Calculated properties

When GaAs (F-43m) with Ge on 3.12% of the As sites (6.9×10²⁰ cm⁻³) (periodic array of neutral dopants, at the undoped r2SCAN lattice, no spin-orbit coupling) is calculated with TASK on r2SCAN geometries (remark: the same calculation in HSE06 missed its lab check), the rise of the absorption edge (undoped host with as many holes in rigid bands) is 0.421 eV, the optical effective mass (undoped host with as many holes in rigid bands) is 0.400 m_e and the unscreened plasma energy (undoped host with as many holes in rigid bands) is 1.54 eV.
We ran TASK on r2SCAN geometries on Ge (Fd-3m) with Te on 1.56% of the Ge sites (6.8×10²⁰ cm⁻³) (periodic array of neutral dopants, at the undoped r2SCAN lattice, no spin-orbit coupling, conduction band edge taken at L) (remark: the same calculation in HSE06 missed its lab check; the sampled k-points may miss some valleys) and found that its rise of the absorption edge (undoped host with as many electrons in jellium) is 0.665 eV, its optical effective mass (undoped host with as many electrons in jellium) is 0.193 m_e and its unscreened plasma energy (undoped host with as many electrons in jellium) is 3.13 eV.
We ran LAK on r2SCAN geometries on Be-doped GaAs (F-43m, 8.1×10²⁰ cm⁻³, 3.7% of Ga sites substituted) (periodic array of neutral dopants, at the undoped r2SCAN lattice, no spin-orbit coupling) (remark: the same calculation in HSE06 missed its lab check) and found that its rise of the absorption edge (undoped host with as many holes in rigid bands) is 0.454 eV, its optical effective mass (undoped host with as many holes in rigid bands) is 0.431 m_e and its unscreened plasma energy (undoped host with as many holes in rigid bands) is 1.61 eV.
We ran TASK on r2SCAN geometries on Ge (Fd-3m) with Bi on 1.85% of the Ge sites (8.1×10²⁰ cm⁻³) (periodic array of neutral dopants, at the undoped r2SCAN lattice, no spin-orbit coupling, conduction band edge taken at L) (remark: the same calculation in HSE06 missed its lab check) and found that its rise of the absorption edge (undoped host with as many electrons in rigid bands) is 0.584 eV, its optical effective mass (undoped host with as many electrons in rigid bands) is 0.171 m_e and its unscreened plasma energy (undoped host with as many electrons in rigid bands) is 2.56 eV.
When InAs (F-43m) with Si on 1.56% of the As sites (2.8×10²⁰ cm⁻³) (periodic array of neutral dopants, at the undoped r2SCAN+rVV10 lattice, no spin-orbit coupling) is calculated with LAK on r2SCAN geometries (remark: the same calculation in HSE06 missed its lab check), the rise of the absorption edge is 0.218 eV, the optical effective mass of the holes is 0.502 m_e and the unscreened plasma energy is 0.873 eV.
We ran HSE06 on r2SCAN geometries on InAs (F-43m) with 6.25% of the As atoms replaced by Se (1.1×10²¹ cm⁻³) (periodic array of neutral dopants, at the undoped r2SCAN+rVV10 lattice, no spin-orbit coupling) (remark: this method missed its lab check) and found that its rise of the absorption edge (undoped host with as many electrons in rigid bands) is 1.615 eV, its optical effective mass (undoped host with as many electrons in rigid bands) is 0.248 m_e and its unscreened plasma energy (undoped host with as many electrons in rigid bands) is 2.48 eV.
When C-doped InAs (F-43m, 2.8×10²⁰ cm⁻³, 1.56% of As sites substituted) (periodic array of neutral dopants, at the undoped r2SCAN+rVV10 lattice, no spin-orbit coupling) is calculated with LAK on r2SCAN geometries (remark: the same calculation in HSE06 missed its lab check), the rise of the absorption edge is 0.182 eV, the optical effective mass of the holes is 0.491 m_e and the unscreened plasma energy is 0.883 eV.
We ran HSE06 on r2SCAN geometries on Mg-doped InAs (F-43m, 6.6×10²⁰ cm⁻³, 3.7% of In sites substituted) (periodic array of neutral dopants, at the undoped r2SCAN+rVV10 lattice, no spin-orbit coupling) (remark: this method missed its lab check) and found that its rise of the absorption edge is 0.460 eV, its optical effective mass of the holes is 0.469 m_e and its unscreened plasma energy is 1.39 eV.
We ran LAK on r2SCAN geometries on ZnO (P63mc) with Ga on 2.78% of the Zn sites (1.2×10²¹ cm⁻³) (periodic array of neutral dopants, at the undoped r2SCAN lattice, no spin-orbit coupling) (remark: the same calculation in HSE06 missed its lab check) and found that its rise of the absorption edge (undoped host with as many electrons in rigid bands) is 1.319 eV, its optical effective mass (undoped host with as many electrons in rigid bands) is 0.469 m_e and its unscreened plasma energy (undoped host with as many electrons in rigid bands) is 1.86 eV.
We ran r²SCAN on InGaZnO₄:Nb (R3m, 25% substitution on the Zn site, [Nb] = 3.1×10²¹ cm⁻³) (crystal with Ga and Zn in separate layers, periodic array of neutral dopants, at the undoped r2SCAN lattice, no spin-orbit coupling) (remark: the same calculation in HSE06 missed its lab check) and found that its rise of the absorption edge (undoped host with as many electrons in rigid bands) is 1.984 eV, its optical effective mass (undoped host with as many electrons in rigid bands) is 0.659 m_e and its unscreened plasma energy (undoped host with as many electrons in rigid bands) is 2.53 eV.
When Ge:Tl (Fd-3m, [Tl] = 6.8×10²⁰ cm⁻³, 1.56% of Ge sites) (periodic array of neutral dopants, at the undoped r2SCAN lattice, no spin-orbit coupling, conduction band edge taken at L) is calculated with HSE06 on r2SCAN geometries (remark: this method missed its lab check), the rise of the absorption edge (undoped host with as many holes in rigid bands) is 0.598 eV, the optical effective mass (undoped host with as many holes in rigid bands) is 0.291 m_e and the unscreened plasma energy (undoped host with as many holes in rigid bands) is 1.80 eV.
We ran r²SCAN on Ge:As (Fd-3m, [As] = 3.4×10²⁰ cm⁻³, 0.781% of Ge sites) (periodic array of neutral dopants, at the undoped r2SCAN lattice, no spin-orbit coupling, conduction band edge taken at L) (remark: the same calculation in HSE06 missed its lab check; the sampled k-points may miss some valleys) and found that its rise of the absorption edge (undoped host with as many electrons in jellium) is 0.370 eV, its optical effective mass (undoped host with as many electrons in jellium) is 0.145 m_e and its unscreened plasma energy (undoped host with as many electrons in jellium) is 1.80 eV.
When InGaZnO₄:Ge (R3m, 25% substitution on the In site, [Ge] = 3.1×10²¹ cm⁻³) (crystal with Ga and Zn in separate layers, periodic array of neutral dopants, at the undoped r2SCAN lattice, no spin-orbit coupling) is calculated with r²SCAN (remark: the same calculation in HSE06 missed its lab check), the rise of the absorption edge (undoped host with as many electrons in rigid bands) is 1.984 eV, the optical effective mass (undoped host with as many electrons in rigid bands) is 0.659 m_e and the unscreened plasma energy (undoped host with as many electrons in rigid bands) is 2.53 eV.
We ran TASK on r2SCAN geometries on GaAs (F-43m) with 6.25% of the Ga atoms replaced by Be (1.4×10²¹ cm⁻³) (periodic array of neutral dopants, at the undoped r2SCAN lattice, no spin-orbit coupling) (remark: the same calculation in HSE06 missed its lab check) and found that its rise of the absorption edge is 0.705 eV, its optical effective mass of the holes is 0.434 m_e and its unscreened plasma energy is 2.09 eV.
We ran HSE06 on r2SCAN geometries on GaN (P63mc) with Mg on 2.78% of the Ga sites (1.2×10²¹ cm⁻³) (periodic array of neutral dopants, at the undoped r2SCAN lattice, no spin-orbit coupling) (remark: this method missed its lab check) and found that its rise of the absorption edge (undoped host with as many holes in rigid bands) is 0.297 eV, its optical effective mass (undoped host with as many holes in rigid bands) is 1.36 m_e and its unscreened plasma energy (undoped host with as many holes in rigid bands) is 1.11 eV.
We ran TASK on r2SCAN geometries on InAs (F-43m) with Te on 6.25% of the As sites (1.1×10²¹ cm⁻³) (periodic array of neutral dopants, at the undoped r2SCAN+rVV10 lattice, no spin-orbit coupling) (remark: the same calculation in HSE06 missed its lab check) and found that its rise of the absorption edge (undoped host with as many electrons in rigid bands) is 1.528 eV, its optical effective mass (undoped host with as many electrons in rigid bands) is 0.272 m_e and its unscreened plasma energy (undoped host with as many electrons in rigid bands) is 2.37 eV.
When Si-doped InP (F-43m, 6.1×10²⁰ cm⁻³, 3.12% of In sites substituted) (periodic array of neutral dopants, at the undoped r2SCAN+rVV10 lattice, no spin-orbit coupling) is calculated with r²SCAN (remark: the same calculation in HSE06 missed its lab check; the sampled k-points may miss some valleys), the rise of the absorption edge (undoped host with as many electrons in jellium) is 0.985 eV, the optical effective mass (undoped host with as many electrons in jellium) is 0.270 m_e and the unscreened plasma energy (undoped host with as many electrons in jellium) is 1.77 eV.
We ran r²SCAN on W-doped β-Ga₂O₃ (C2/m, 8.33% of Ga sites substituted, 3.2×10²¹ cm⁻³) (periodic array of neutral dopants, site beside 6 O, at the undoped r2SCAN lattice, site symmetry m, no spin-orbit coupling) (remark: the same calculation in HSE06 missed its lab check; dopant states pin the Fermi level, so the carrier count is an estimate) and found that its rise of the absorption edge (undoped host with as many electrons in rigid bands) is 0.377 eV, its optical effective mass (undoped host with as many electrons in rigid bands) is 0.314 m_e and its unscreened plasma energy (undoped host with as many electrons in rigid bands) is 0.835 eV.
We ran HSE06 on r2SCAN geometries on GaAs (F-43m) with Se on 3.7% of the As sites (8.1×10²⁰ cm⁻³) (periodic array of neutral dopants, at the undoped r2SCAN lattice, no spin-orbit coupling) (remark: this method missed its lab check) and found that its rise of the absorption edge (undoped host with as many electrons in rigid bands) is 0.811 eV, its optical effective mass (undoped host with as many electrons in rigid bands) is 0.204 m_e and its unscreened plasma energy (undoped host with as many electrons in rigid bands) is 2.34 eV.
When InP (F-43m) with Be on 3.12% of the In sites (6.1×10²⁰ cm⁻³) (periodic array of neutral dopants, at the undoped r2SCAN+rVV10 lattice, no spin-orbit coupling) is calculated with HSE06 on r2SCAN geometries (remark: this method missed its lab check), the rise of the absorption edge (undoped host with as many holes in rigid bands) is 0.337 eV, the optical effective mass (undoped host with as many holes in rigid bands) is 0.496 m_e and the unscreened plasma energy (undoped host with as many holes in rigid bands) is 1.31 eV.
We ran r²SCAN on cadmium-doped P6₃mc GaN with 2.08% substitution on the gallium sublattice (9.2×10²⁰ dopant atoms/cm³) (periodic array of neutral dopants, at the undoped r2SCAN lattice, no spin-orbit coupling) (remark: the same calculation in HSE06 missed its lab check) and found that its rise of the absorption edge is 0.025 eV.
When Ge (Fd-3m) with In on 1.56% of the Ge sites (6.8×10²⁰ cm⁻³) (periodic array of neutral dopants, at the undoped r2SCAN lattice, no spin-orbit coupling, conduction band edge taken at L) is calculated with HSE06 on r2SCAN geometries (remark: this method missed its lab check), the rise of the absorption edge (undoped host with as many holes in rigid bands) is 0.598 eV, the optical effective mass (undoped host with as many holes in rigid bands) is 0.291 m_e and the unscreened plasma energy (undoped host with as many holes in rigid bands) is 1.80 eV.
We ran r²SCAN on InGaZnO₄:Hf (R3m, 11.1% substitution on the Ga site, [Hf] = 1.4×10²¹ cm⁻³) (crystal with Ga and Zn in separate layers, periodic array of neutral dopants, at the undoped r2SCAN lattice, no spin-orbit coupling) (remark: the same calculation in HSE06 missed its lab check) and found that its rise of the absorption edge (undoped host with as many electrons in rigid bands) is 1.350 eV, its optical effective mass (undoped host with as many electrons in rigid bands) is 0.467 m_e and its unscreened plasma energy (undoped host with as many electrons in rigid bands) is 2.01 eV.
When Ge:Sb (Fd-3m, [Sb] = 8.1×10²⁰ cm⁻³, 1.85% of Ge sites) (periodic array of neutral dopants, at the undoped r2SCAN lattice, no spin-orbit coupling, conduction band edge taken at L) is calculated with LAK on r2SCAN geometries (remark: the same calculation in HSE06 missed its lab check), the rise of the absorption edge (undoped host with as many electrons in rigid bands) is 0.397 eV, the optical effective mass (undoped host with as many electrons in rigid bands) is 0.188 m_e and the unscreened plasma energy (undoped host with as many electrons in rigid bands) is 2.44 eV.